Computed values

| crystal | symmetry | system | functional | remark | result |
|---|---|---|---|---|---|
| GaCs3F6 | R-3 | oxygen atom occupying a fluorine lattice site, 1 in 24 | GGA-PBEsol | - | calculated ε(lowest unoccupied) − ε(highest occupied) 0.643 eV |
| theta-aluminum(III) oxide | - | arsenic atom occupying an oxygen lattice site (site 1 of 3), 1 in 36 | DD-RSH-CAM | - | calculated ε(lowest unoccupied) − ε(highest occupied) 3.154 eV; total spin moment ms of the cell 1 μ_B; highest spin moment of any atom 0.357 μ_B |
| SnGe6Si | P3m1 | bismuth atom occupying a germanium lattice site (site 8 of 12), 1 in 36 | optB88-vdW | - | calculated ε(lowest unoccupied) − ε(highest occupied) 0.000 eV |
| FeCs3Br5 | I4/mcm | - | GGA-PBEsol | - | calculated ε(lowest unoccupied) − ε(highest occupied) 0.000 eV |
| cinnabar-type cadmium(II) telluride | - | nickel atom occupying a cadmium lattice site, 16.7% Ni | HSE | doubtful: the moment doesn't fit the electron count, so bands are partly filled on this k-mesh | calculated ε(lowest unoccupied) − ε(highest occupied) 0.000 eV; total spin moment ms of the cell 1.25 μ_B; highest spin moment of any atom 1.074 μ_B |
| Cd3HgSe2Te2 | Pm | Cl substituting for Se (next to 3 Cd and 1 Hg), 1 in 8 | MS-B86bl | - | calculated ε(lowest unoccupied) − ε(highest occupied) 0.000 eV |
| scheelite-type CaMoO4 | I41/a | Fe substituting for Ca, 1 in 4 | r²SCAN | - | calculated ε(lowest unoccupied) − ε(highest occupied) 0.818 eV |
| Al3In3NP5 | P3m1 | gallium atom occupying an aluminum lattice site (site 1 of 3), 1 in 9 | optB88-vdW | - | calculated ε(lowest unoccupied) − ε(highest occupied) 0.000 eV |
| ferroelectric lithium metaniobate | - | hydrogen atom occupying an oxygen lattice site, 1 in 24 | HSE | - | calculated ε(lowest unoccupied) − ε(highest occupied) 0.000 eV |
| chalcopyrite CuGaTe2 | I-42d | Zr substituting for Ga, 1 in 8 | HSE | - | calculated ε(lowest unoccupied) − ε(highest occupied) 0.807 eV; total spin moment ms of the cell 1 μ_B; highest spin moment of any atom 0.603 μ_B |
| Al3Ga3InSb7 | P1 | neutral vacancy on the antimony sublattice (site 5 of 7), 28-atom cell | HSE | doubtful: a missing or small moment may come from starting with too little spin, or none | calculated ε(lowest unoccupied) − ε(highest occupied) 0.000 eV; total spin moment ms of the cell 0.000 μ_B; highest spin moment of any atom 0.000 μ_B |
| MnSe (manganese monoselenide) | I-4m2 | iron atom occupying a manganese lattice site, 1 in 16 | DSH | - | calculated ε(lowest unoccupied) − ε(highest occupied) 3.563 eV; total spin moment ms of the cell 1 μ_B; highest spin moment of any atom 4.630 μ_B |
| MnCs2F5 | P4/mmm | zinc atom occupying a manganese lattice site, 1 in 4 | r²SCAN+rVV10 | not the ground state | calculated ε(lowest unoccupied) − ε(highest occupied) 0.738 eV |
| Pb6S3Se2Te | P-3m1 | - | LDA | - | calculated ε(lowest unoccupied) − ε(highest occupied) 0.129 eV |
| Pt4S4SeTe3 | Cm | bromine atom occupying a sulfur lattice site (site 1 of 3), 1 in 12 | HSE | - | calculated ε(lowest unoccupied) − ε(highest occupied) 0.000 eV |
| sigma-dinickel diphosphate | - | neutral vacancy on the phosphorus sublattice, 44-atom cell | HSE | not the ground state | calculated ε(lowest unoccupied) − ε(highest occupied) 1.018 eV; total spin moment ms of the cell 17 μ_B; highest spin moment of any atom 1.806 μ_B |